Calculated properties

Formula, Symmetry, System, Theory, Remark, Result
molybdenum mononitride, "Pnma, no. 62", Rh atom occupying a N lattice site (RhN), r2SCAN meta-GGA, -, Bader charge on Rh -0.80 e; local magnetic moment on Rh 0 Bohr magnetons; relaxation volume ΔV_rel 13.2 Å³; shortest rhodium-molybdenum distance 2.34 Å; shortest rhodium-nitrogen distance 2.86 Å
niobium nitride, "P-6m2, no. 187", interstitial Rh (Rh_{i}) diffusion, r2SCAN meta-GGA, -, net Bader charge of the Rh atom in the transition state -0.55 e; local magnetic moment on Rh in the transition state 0 Bohr magnetons; relaxation volume at the saddle point 23.6 Å³; shortest Rh–N separation in the transition-state geometry 1.99 Å; shortest Rh–Nb separation in the transition-state geometry 2.21 Å
niobium carbide, "Fm-3m, no. 225", Rh atom occupying a C lattice site (RhC), r2SCAN meta-GGA, -, Bader charge on Rh -1.20 e; local magnetic moment on Rh 0 Bohr magnetons; relaxation volume ΔV_rel 11.9 Å³; shortest rhodium-niobium distance 2.46 Å; shortest rhodium-carbon distance 3.19 Å
tungsten carbide, "P-6m2, no. 187", interstitial Rh (Rh_{i}) diffusion, r2SCAN meta-GGA, -, Bader charge of Rh in the lowest-energy configuration -0.59 e; μ(Rh) in the lowest-energy state 0 Bohr magnetons; ΔV_rel (ground state) 21.7 Å³; minimum Rh-C distance in the ground state 1.90 Å; minimum Rh-W distance in the ground state 2.33 Å
an extra Rh atom in amorphous TeO2, -, "charge +1, mean over cells' lowest sites", r2SCAN meta-GGA, a learned potential made the glass, Bader charge on the Rh atom 0.78 e; net magnetic moment (spin) 0.0 Bohr magnetons
Rh interstitial in a-TiO2, -, "net charge +1, mean of the cells", r2SCAN meta-GGA, a learned potential made the glass, Q_Bader(Rh) at the initial minimum of the migration path 0.69 e; total magnetic moment in the initial state of migration 0.0 Bohr magnetons; closest-atom distance from Rh at the starting site for migration 1.97 Å; strain energy of the glass in the initial state of migration 1.04 eV
Rh interstitial in a-GeSe2, -, "q = +1, average of the lowest-energy sites of the cells", r2SCAN meta-GGA, a learned potential made the glass; the guest binds to a flaw of the glass in some cells, Bader charge on the Rh atom 0.11 e; net magnetic moment (spin) 0.0 Bohr magnetons
gold, "Fm-3m, no. 225", "Rh diffusing by the vacancy mechanism, on the Au sublattice, in a pair with one Au vacancy", r2SCAN meta-GGA, -, Bader charge of Rh in the lowest-energy configuration 0.15 e; μ(Rh) in the lowest-energy state 0 Bohr magnetons; ΔV_rel (ground state) -10.5 Å³; minimum Rh-Au distance in the ground state 2.87 Å
titanium disilicide, "Cmcm, no. 63", "Rh diffusing by the vacancy mechanism, replacing titanium, paired with a titanium vacancy, with a < c < b", r2SCAN meta-GGA, -, net Bader charge of the Rh atom in the transition state -1.47 e; local magnetic moment on Rh in the transition state 0 Bohr magnetons; relaxation volume at the saddle point 13.5 Å³; shortest Rh–Si separation in the transition-state geometry 2.24 Å; shortest Rh–Ti separation in the transition-state geometry 2.89 Å
niobium, "Im-3m, no. 229", interstitial Rh (Rh_{i}), r2SCAN meta-GGA, -, Bader charge on Rh -1.51 e; local magnetic moment on Rh 0 Bohr magnetons; relaxation volume ΔV_rel 23.1 Å³; shortest rhodium-niobium distance 2.32 Å
one additional Rh atom in a low-density amorphous SiO2 network, -, "net charge +1, mean of the cells", r2SCAN meta-GGA, the glass is a bond-switching model, atoms-in-molecules charge of Rh at the migration TS 0.77 e; M_tot at the migration TS 2 Bohr magnetons; shortest interatomic distance to Rh at the migration transition state 2.29 Å; host strain energy at the saddle point of the hop 0.42 eV
Rh interstitial in a-MgSiO3, -, "net charge 0, mean of the cells", r2SCAN meta-GGA, a learned potential made the glass, Q_Bader(Rh) at the initial minimum of the migration path -0.09 e; total magnetic moment in the initial state of migration 1 Bohr magnetons; closest-atom distance from Rh at the starting site for migration 2.04 Å; strain energy of the glass in the initial state of migration 0.67 eV